DFT results

Q: What does WC give for RuB in P-6m2?
A: The mean density of states in a window of roughly ±0.2 eV centred on E_F is 0.281 states/eV per atom and the mean Fermi speed is 6.556 10⁵ m/s.

Task: estimate the r²SCAN+SOC result for BaBiCaPb in Pmmm, No. 47.
Answer: mean density of states in a window of roughly ±0.2 eV centred on E_F 0.492 states/eV per atom and mean Fermi speed 6.722 10⁵ m/s

Task: estimate the HISS result for CuOSc2Zr in P4/mmm, No. 123.
Answer: mean density of states in a window of roughly ±0.2 eV centred on E_F 0.309 states/eV per atom

Q: What does SOGGA give for NbO in R-3m (on the lattice of VO)?
A: The mean density of states in a window of roughly ±0.2 eV centred on E_F is 0.352 states/eV per atom and the mean Fermi speed is 9.280 10⁵ m/s.

Task: estimate the DFT-LDA result for Al2CoRu in Fm-3m, No. 225.
Answer: mean density of states in a window of roughly ±0.2 eV centred on E_F 0.578 states/eV per atom and mean Fermi speed 4.522 10⁵ m/s

Q: What does HSEsol+SOC give for LuOsSi3 in I4mm, No. 107?
A: The mean density of states in a window of roughly ±0.2 eV centred on E_F is 0.327 states/eV per atom.

Q: What does HSE06 hybrid DFT give for Zr2CTe in P63/mmc (on the lattice of Zr2BTe)?
A: The mean density of states in a window of roughly ±0.2 eV centred on E_F is 0.199 states/eV per atom.

Q: What does DFT (PBEsol) give for CuIr2Nb in P4/mmm, No. 123?
A: The mean density of states in a window of roughly ±0.2 eV centred on E_F is 0.255 states/eV per atom, the mean Fermi speed is 4.987 10⁵ m/s, the G_Hill is 125.1 GPa, the modulus of elasticity (Hill average) is 327.0 GPa, the single-crystal elastic constant C11 is 403.5 GPa and the single-crystal elastic constant C12 is 205.5 GPa.

Q: What does HSE06 hybrid DFT give for Sr5Al in R32 (remark: doubtful: the average over energy may be far from the value at the Fermi level itself, and can even change the other way)?
A: The mean density of states in a window of roughly ±0.2 eV centred on E_F is 1.005 states/eV per atom.

Q: What does SG4 give for CaIr2Y in P4/mmm, No. 123?
A: The mean density of states in a window of roughly ±0.2 eV centred on E_F is 0.479 states/eV per atom.

Task: estimate the HSE03 result for Cd3Pt2 in P-3m1, No. 164.
Answer: mean density of states in a window of roughly ±0.2 eV centred on E_F 0.318 states/eV per atom

Task: estimate the HSE06 hybrid DFT result for YCuZn in C2/m.
Answer: mean density of states in a window of roughly ±0.2 eV centred on E_F 0.524 states/eV per atom

Task: estimate the HSE06 hybrid DFT result for InPtRhZr in I-4m2, No. 119.
Answer: mean density of states in a window of roughly ±0.2 eV centred on E_F 0.131 states/eV per atom

Task: estimate the BEEF-vdW result for C4Nb2TaTi in P3m1, No. 156 (remark: doubtful).
Answer: mean density of states in a window of roughly ±0.2 eV centred on E_F 0.486 states/eV per atom

Q: What does rev-vdW-DF2 give for Ga2NP in P4/mmm, No. 123 ((001) biaxial strain, ε = -1.2%)?
A: The mean density of states in a window of roughly ±0.2 eV centred on E_F is 0.425 states/eV per atom, the mean Fermi speed is 5.408 10⁵ m/s, the energy relative to the unstrained structure is 3.495 meV atom⁻¹ and the average in-plane stress (σ_xx + σ_yy)/2 (tensile > 0) is -3.477 GPa.

Q: What does AM05 give for AlB2-type TiB2 in P6/mmm (+2.4% biaxial strain in the (10-10) plane)?
A: The mean density of states in a window of roughly ±0.2 eV centred on E_F is 0.136 states/eV per atom, the energy relative to the unstrained structure is 18.61 meV atom⁻¹ and the average in-plane stress (σ_xx + σ_yy)/2 (tensile > 0) is 14.41 GPa.

Q: What does WC give for Ag2LaSi2 in P4/mmm, No. 123?
A: The mean density of states in a window of roughly ±0.2 eV centred on E_F is 0.404 states/eV per atom.

Q: What does SCAN+rVV10 give for Cu2GaSi in P4/mmm, No. 123?
A: The mean density of states in a window of roughly ±0.2 eV centred on E_F is 0.323 states/eV per atom.

Q: What does r²SCAN+rVV10 give for CoGeHf in P4/nmm, No. 129?
A: The mean density of states in a window of roughly ±0.2 eV centred on E_F is 0.707 states/eV per atom.

Q: What does HISS+SOC give for BaCaCu in I4mm, No. 107?
A: The mean density of states in a window of roughly ±0.2 eV centred on E_F is 0.747 states/eV per atom and the mean Fermi speed is 4.176 10⁵ m/s.

Task: estimate the r2SCAN meta-GGA result for AlCoIrTi in F-43m, No. 216 (lattice parameters set to HfIrCoAl values).
Answer: mean density of states in a window of roughly ±0.2 eV centred on E_F 0.294 states/eV per atom, mean Fermi speed 4.451 10⁵ m/s, spin polarization near the Fermi level 98.66 % and maximum local spin moment 1.440 μB

Q: What does HSE06 hybrid DFT give for BiCo2GaO6 in R3, No. 146 (remark: not the ground state)?
A: The mean density of states in a window of roughly ±0.2 eV centred on E_F is 0.098 states/eV per atom, the spin polarization near the Fermi level is 92.99 % and the maximum local spin moment is 2.678 μB.

Task: estimate the BLYP result for TiTaAl2 in P2/m.
Answer: mean density of states in a window of roughly ±0.2 eV centred on E_F 0.940 states/eV per atom and mean Fermi speed 2.669 10⁵ m/s

Q: What does DFT-LDA give for IIn3O4 in P4/mmm, No. 123 (lattice parameters set to Bi3O4I values)?
A: The mean density of states in a window of roughly ±0.2 eV centred on E_F is 0.116 states/eV per atom.